When Ti2P (Pnma) is calculated with DFT-r2SCAN, the B$_0$ is 162 GPa.

When Tb$_2$InGe$_2$ (P4/mbm, tetragonal) is calculated with DFT-r2SCAN, the B$_0$ is 74 GPa.

We ran DFT-r2SCAN on L12 TiPd3 (Pm-3m) and found that its B$_0$ is 199 GPa.

We ran r2SCAN+rVV10 on La2ZnO4 (Pnma) and found that its B$_0$ is 88 GPa.

We ran DFT-r2SCAN on Sc5Hf5Ge6 (Amm2) and found that its B$_0$ is 117 GPa.

We ran DFT-r2SCAN on ZnSc$_2$O$_2$ (I4/mmm, tetragonal) and found that its B$_0$ is 96 GPa.

We ran DFT-r2SCAN on Rh$_4$Ge$_3$As (Pm, monoclinic) and found that its B$_0$ is 178 GPa.

We ran DFT-r2SCAN on MgCr$_2$B$_6$ (Immm, orthorhombic) and found that its B$_0$ is 173 GPa.

We ran DFT-r2SCAN on BaCaTi2O6 (Amm2) and found that its B$_0$ is 101 GPa.

When Sc$_3$Co$_2$Ge$_3$ (Cmcm, orthorhombic) is calculated with DFT-PBEsol, the B$_0$ is 126 GPa.

When NdFe5Ga7 (Imm2) is calculated with DFT-r2SCAN, the B$_0$ is 109 GPa.

We ran r2SCAN+rVV10 on Na$_2$LiBe$_2$F$_7$ (P$\bar{4}$2$_1$m, tetragonal) and found that its B$_0$ is 45 GPa.

We ran DFT-r2SCAN on CaCu$_3$Mn$_2$Ru$_2$O$_{12}$ (C2/m, monoclinic) and found that its B$_0$ is 217 GPa.

We ran DFT-r2SCAN on Ca$_4$RhIn (F$\bar{4}$3m, cubic) and found that its B$_0$ is 36 GPa.

When rhodium triphosphide (RhP$_3$) (Im$\bar{3}$, cubic) is calculated with DFT-r2SCAN, the B$_0$ is 162 GPa.

When CsCl-type MnNi is calculated with DFT-r2SCAN, the B$_0$ is 151 GPa.

When Ba$_2$Cu(AsO$_4$)$_2$ (C2/m, monoclinic) is calculated with r2SCAN+U, the B$_0$ is 59 GPa.

We ran r2SCAN+rVV10 on Bi$_5$Se$_8$ (F$\bar{4}$3m, cubic) and found that its B$_0$ is 31 GPa.

When Ba$_8$Zr$_3$Sb$_4$O$_{24}$ (I4/mmm, tetragonal) is calculated with DFT-r2SCAN, the B$_0$ is 138 GPa.

When Sc4ZnIn3 (P4/mmm) is calculated with DFT-r2SCAN, the B$_0$ is 74 GPa.

When Lu$_2$ZrO$_5$ (C2/m, monoclinic) is calculated with DFT-r2SCAN, the B$_0$ is 157 GPa.

When VB$_2$O$_4$ (C2/c, monoclinic) is calculated with r2SCAN+U+rVV10, the B$_0$ is 209 GPa.

We ran DFT-r2SCAN on Y$_3$PdO (Cmcm, orthorhombic) and found that its B$_0$ is 90 GPa.

When AlGe (P$\bar{1}$, triclinic) is calculated with DFT-r2SCAN, the B$_0$ is 63 GPa.